DFT results

DFT (r2SCAN) run on pyrite-type platinum diarsenide, temperature: 300, doping: 20 finished: Fermi surface complexity factor at 300 K for an electron concentration of 10²⁰ cm⁻³ = 3.5, n-type power factor anisotropy at 300 K (best-axis peak over worst-axis value at the same doping) = 1.0, Fermi surface complexity factor at 300 K for a hole concentration of 10²⁰ cm⁻³ = 13.0, p-type power factor anisotropy at 300 K (best-axis peak over worst-axis value at the same doping) = 1.0
DFT (r2SCAN) run on As2BaLi4 (No. 166), temperature: 300, doping: 20 finished: Fermi surface complexity factor at 300 K for an electron concentration of 10²⁰ cm⁻³ = 3.6, n-type power factor anisotropy at 300 K (best-axis peak over worst-axis value at the same doping) = 1.2, Fermi surface complexity factor at 300 K for a hole concentration of 10²⁰ cm⁻³ = 1.4, p-type power factor anisotropy at 300 K (best-axis peak over worst-axis value at the same doping) = 1.8
DFT (r2SCAN) run on 2H-molybdenum ditelluride (No. 194), temperature: 300, doping: 20 finished: Fermi surface complexity factor at 300 K for an electron concentration of 10²⁰ cm⁻³ = 6.6, n-type power factor anisotropy at 300 K (best-axis peak over worst-axis value at the same doping) = 1.2, Fermi surface complexity factor at 300 K for a hole concentration of 10²⁰ cm⁻³ = 2.6, p-type power factor anisotropy at 300 K (best-axis peak over worst-axis value at the same doping) = 3.7
DFT (r2SCAN) run on As4S3Se3 (No. 8), temperature: 300, doping: 20 finished: Fermi surface complexity factor at 300 K for an electron concentration of 10²⁰ cm⁻³ = 3.6, n-type power factor anisotropy at 300 K (best-axis peak over worst-axis value at the same doping) = 16.1, Fermi surface complexity factor at 300 K for a hole concentration of 10²⁰ cm⁻³ = 3.8, p-type power factor anisotropy at 300 K (best-axis peak over worst-axis value at the same doping) = 2.6